Computed values

formula & system & method & remark & bonded Ru–O distance [Å] & smallest bonded Ru–Ru distance [Å] & longest Ru-Ru bond distance [Å] & closest Ru–C contact distance to the adsorbate [Å] & d_max(Ru–C) to the adsorbate [Å] \\
\hline
Ru(0001), with a quarter layer of O in hcp hollows (2×2) & surface Ru atom (bonded to O and 9 Ru, and to 2 C of the adsorbate; 0.9 Å below the adsorbate-free surface's top heavy atom) beside reacted RuCpEt(CO)2 (split into C7H5O2Ru (on Ru) and C2H5 (on Ru)), coverage 0.99 per nm² & r2SCAN+rVV10 & other products may be lower & 2.06 & 2.65 & 2.82 & 2.16 & 2.17 \\